Computed values

## tetragonal BaRhGe₃ (I4mm, #107)
r²SCAN results
450 nm reflectance: 47 %
550 nm reflectance: 41 %
633 nm reflectance: 57 %
650 nm reflectance: 59 %

## Ta5Ir4Pd (P4/mmm)
r²SCAN results
450 nm reflectance: 55 %
550 nm reflectance: 50 %
633 nm reflectance: 44 %
650 nm reflectance: 43 %

## orthorhombic La₃Pd₄Ge₄ (Immm, #71)
r²SCAN results
450 nm reflectance: 38 %
550 nm reflectance: 37 %
633 nm reflectance: 42 %
650 nm reflectance: 44 %

## Pt6InAs (P4/mmm)
r²SCAN results
450 nm reflectance: 61 %
550 nm reflectance: 59 %
633 nm reflectance: 60 %
650 nm reflectance: 61 %